Sn₂ZrS₅Se (space group P3m1)
functional: LDA
remark: doubtful: it includes the strain energy of another functional's geometry
energy of formation: -0.87 eV per atom

Ta₂AsP (space group Imm2), +2.25% uniaxial strain along [100]
functional: GGA-PBE
lattice constant a: 3.457 Å
lattice constant b: 3.391 Å
lattice constant c: 11.54 Å
density: 11.48 g/cm³
mean distance to the nearest neighbour: 2.573 Å
shortest distance from As to its first shell of neighbours: 2.621 Å